Computed values

SiO2 on InGaZnO4 (both amorphous), O vacancy with added H (charge +3; 6.3 Å into the amorphous InGaZnO4 from the interface; nearest its centre are H at 0.0 Å, O at 1.0 Å and O at 1.6 Å) in a stack by PBEsol on HSE06 geometries (remark: atoms' shifts narrowly missed their lab check; one small model of the interface; includes a wider rearrangement of the stack; atoms move off their sites; the passivant doesn't stay bonded at the defect) -> initial-state contribution to the defect-induced O 1s binding-energy shift of an atom 1.0 Å from the defect's center 1.49 eV, initial-state contribution to the defect-induced O 1s binding-energy shift of an atom 1.6 Å from the defect's center 0.84 eV, initial-state contribution to the defect-induced Ga 2p binding-energy shift of an atom 2.3 Å from the defect's center 0.80 eV, initial-state contribution to the defect-induced Zn 2p binding-energy shift of an atom 2.4 Å from the defect's center 1.09 eV, initial-state contribution to the defect-induced In 3d binding-energy shift of an atom 2.5 Å from the defect's center 0.76 eV, initial-state contribution to the defect-induced O 1s binding-energy shift of an atom 2.6 Å from the defect's center 0.91 eV